Simulation summary

We ran r²SCAN on the (001) facet of Al15AuCu4La5 in #107 (top layer La, then Al, 2 Al, Cu, La, Al, 2 Al, Cu, La, Al, 2 Al, Cu, La, Al, 2 Al and Cu) and found that its work function φ is 2.59 eV. We ran r2SCAN+rVV10 with HSE06 band edges on the hydrogen interstitial (H_i) in AlGaInSb3 in #44 (defect formation energy minimized over growth conditions) and found that its defect formation energy at the valence band maximum (q = +1) is 1.44 eV, its defect formation energy at the valence band maximum (q = 0) is 2.19 eV and its defect formation energy at the valence band maximum (q = -1) is 2.26 eV. We ran HSE on Ag_i migration in ordered crystalline ZnGaInO4 (1+ charge state) (remark: this method missed its lab check) and found that its migration barrier along [0 1 0] is 0.37 eV. When a scandium dopant on a magnesium site (Sc_Mg) in antifluorite Mg2Si is calculated with HSE (remark: further charges may be stable), the trap level E_t − E_v (+1/0) is 0.56 eV and the trap depth E_c − E_t (+1/0) is 0.00 eV. We ran HSE on VPS4 in #2 and found that its computed E_g (monolayer) is 2.65 eV. We ran r²SCAN on the (10-11) facet of Al2ZnAg in #166 (top layer half a plane of Zn, then Al) and found that its specific surface energy is 0.84 J/m^2. When the (111) facet of antifluorite K2Te (top layer K, then Te, from the bulk band edges) is calculated with r2SCAN+rVV10, the electron affinity (EA) is 1.23 eV. We ran r2SCAN with HSE06 band edges on a fluorine dopant on an oxygen site (F_O) in Al2La4O9 in #14 (4e site at (0.43, 0, 0.11), most favorable growth conditions for the defect) (remark: further charges may be stable) and found that its defect formation energy at the valence band maximum (q = +1) is -4.01 eV. We ran HSE on the (110) facet of In3Rb2 in #139 (top layer In, then RbIn, from the bulk band edges) and found that its IP is 3.32 eV. We ran HSE on the (110) facet of olivine YNaGeO4 (top layer 2 O, then GeO2, from the bulk band edges) and found that its electron affinity (EA) is 2.11 eV. We ran r²SCAN on the (10-10) surface of BaSn3 in P63/mmc (ending in Ba over Sn) and found that its directionally averaged tensile surface stress is 0.2 N/m. We ran r2SCAN+rVV10 on the (001) facet of stannite-type SnHgCu2Te4 (top layer half a plane of Cu, then 2 Te) and found that its specific surface energy is 0.42 J/m^2.